Calculated properties

r²SCAN run on Al4IrRh2Re2 (I4/mmm), ISPIN = 1 finished: mass density = 11.96 g cm⁻³, E_coh = 6.12 eV atom⁻¹, total density of states (TDOS) at EF = 0.35 per eV per atom
r²SCAN run on Ti2Zr3SiAs2 (Cmcm) finished: average volume per atom = 18 Å^3/atom